Within r²SCAN, Ti₄N₃ (space group Cmmm, orthorhombic) is found to have a resistivity ρ at 300 K of 30.0 micro-ohm cm.
NiAs-type TiAs (space group P6₃/mmc, hexagonal) was studied in r²SCAN, where its resistivity ρ at 300 K equals 33.0 micro-ohm cm.
Within PBEsol, Fe₅Co₃ (space group P4/mmm, tetragonal) is found to have a resistivity ρ at 300 K of 2.5 micro-ohm cm.
Within PBEsol, Nd₂Ni₇P₄ (space group Pmn2₁, orthorhombic) is found to have a resistivity ρ at 300 K of 93.0 micro-ohm cm.
Within PBEsol, Zr₂Fe₃Ge (space group P6₃/mmc, hexagonal) is found to have a resistivity ρ at 300 K of 33.0 micro-ohm cm.
Within PBEsol, Mn₂Au₅ (space group C2/m, monoclinic) is found to have a resistivity ρ at 300 K of 11.0 micro-ohm cm.
Within PBEsol + spin-orbit coupling, Hf₆NiGa₂ (space group P6̄2m, hexagonal) is found to have a resistivity ρ at 300 K of 86.0 micro-ohm cm.
Ca₃Ga₅ (space group Cmcm, orthorhombic) was studied in r²SCAN, where its resistivity ρ at 300 K equals 34.0 micro-ohm cm.
Mg₄Ir₇As₆ (space group Im3̄m, cubic) was studied in r²SCAN, where its resistivity ρ at 300 K equals 100.0 micro-ohm cm.
Within r²SCAN, Y₅SbP₄ (space group R3̄m, rhombohedral) is found to have a resistivity ρ at 300 K of 35.0 micro-ohm cm.
Pd₅HgAs (space group P4/mmm, tetragonal) was studied in PBEsol + spin-orbit coupling, where its resistivity ρ at 300 K equals 9.1 micro-ohm cm.
V-phase Sc₂AlSi₂ was studied in r²SCAN, where its resistivity ρ at 300 K equals 27.0 micro-ohm cm.
Within PBEsol, FeNi₃ (space group I4/mmm, tetragonal) is found to have a resistivity ρ at 300 K of 2.1 micro-ohm cm.
Within r²SCAN, Y3Ru (space group Pnma) is found to have a resistivity ρ at 300 K of 130.0 micro-ohm cm.
NbPd4 (space group I4/m) was studied in r²SCAN, where its resistivity ρ at 300 K equals 25.0 micro-ohm cm.
Within r²SCAN, DyCuGe (space group P6₃mc, hexagonal) is found to have a resistivity ρ at 300 K of 36.0 micro-ohm cm.